Calculated properties

CaSn2Sb in P4/mmm was studied in DFT-HSE06, where its density of states within about 0.4 eV of the Fermi energy equals 0.444 states/eV per atom.
Within DFT-HSE06, a neutral Hf vacancy in Hf2GaC in R-3m (28-atom cell) is found to have a density of states within about 0.4 eV of the Fermi energy of 0.325 states/eV per atom.
Zr2TiAl3 in P63/mmc was studied in DFT-HSE06, where its density of states within about 0.4 eV of the Fermi energy equals 0.654 states/eV per atom.
Mo at the W position (MoW) (next to 8 Nb) in W$_4$Nb$_3$Ta in #47 (x_Mo = 25%) was studied in rMS-RPBEl, where its density of states within about 0.4 eV of the Fermi energy equals 0.722 states/eV per atom.
W at the Au position (WAu) in L12-ordered CuAu$_3$ (site fraction 1/24) was studied in DFT-r2SCAN, where its density of states within about 0.4 eV of the Fermi energy equals 0.397 states/eV per atom.
Within DFT-HSE06, Sn$_2$Cu$_3$Pd$_2$Co in #47 is found to have a density of states within about 0.4 eV of the Fermi energy of 0.348 states/eV per atom.
Within MS0, K substituting for Cs in Cs2NbClI5 in I4mm (12.5% K) is found to have a density of states within about 0.4 eV of the Fermi energy of 0.653 states/eV per atom.
Ir$_{10}$MoV in #44 was studied in DFT-r2SCAN, where its density of states within about 0.4 eV of the Fermi energy equals 0.819 states/eV per atom and its energy of mixing ΔE$_{mix}$ (reference states: MoIr$_5$ and VIr$_5$, both in space group P$\bar{6}$2m) equals 0.039 meV per atom.
Vanadium at the Hf position in C14 Mn$_2$Hf (site fraction 1/12) was studied in DFT-r2SCAN (remark: doubtful), where its density of states within about 0.4 eV of the Fermi energy equals 0.829 states/eV per atom, its degree of spin polarisation around E$_F$ equals 28.70 %, its net spin magnetisation per cell equals 26.72 μ_B and its maximum local spin moment equals 2.280 μ_B.
Within DFT-PBEsol, Au at the Ni position (AuNi) (site 2 of 3) in Ni$_4$Y$_2$Ge$_3$Si in #115 (site fraction 1/16) is found to have a density of states within about 0.4 eV of the Fermi energy of 0.508 states/eV per atom.
Within DFT-PBEsol, neutral interstitial Sn (Sn$_{i}$) in SnNiAuIn in #156 (36-site supercell) is found to have a density of states within about 0.4 eV of the Fermi energy of 0.433 states/eV per atom.
Within HISS, Ti2Rh in I4/mmm is found to have a density of states within about 0.4 eV of the Fermi energy of 0.327 states/eV per atom.